{"compound": "tetragonal ZnCaTe2Se8", "space_group": "I-4", "system": "under 4 GPa pressure", "method": "PBE", "DOS within ~0.4 eV of EF [states/eV per atom]": 0.465}
{"compound": "rhombohedral Mg2SSe", "space_group": "R-3m", "method": "LDA", "lowest ω_opt(Γ) (< 0 if imaginary) [cm⁻¹]": 140.7}